r2SCAN predicts that the (100) surface of Au8Zn2Sn in C2/m (7.1 Å film) (remark: doubtful) has a workfunction of 4.9 eV.
PBEsol predicts that Au2Zr (100) in I4/mmm, no. 139 (5.3 Å film) has a surface energy of 2.0 J m-2.
vdW-DF3-opt2 gives Cd4ZnSeTe4 in R3m (remark: doubtful: the gap is so narrow that the bands may be inverted) an average electron effective mass of 0.04 m_e.
r2SCAN gives V_I^{0} in IMo3Se3 in R-3, no. 148 (28-atom cell) an average outward breathing displacement of the defect's nearest neighbours of 0.061 angstrom and a maximum host-atom displacement of 0.083 angstrom.
HSE03 gives Br substituting for Se in Sc5CSe4 in I4/m (1 in 12) a DOS within ~0.4 eV of E_F of 0.424 states/eV per atom.
HSE06 gives I_Cl in a sheet of scandium oxide chloride (1 in 8) a substitution energy E_sub of 1.1 eV.
PBEsol+D3 gives AlGaSe3 in Cmc21, no. 36 (remark: doubtful: it includes the strain energy of another functional's geometry) a heat of formation of -0.7 eV atom⁻¹.
r2SCAN gives CaMg5P4 in P-3m1 a reciprocal of the direction-averaged inverse hole effective mass of 0.361 m_e.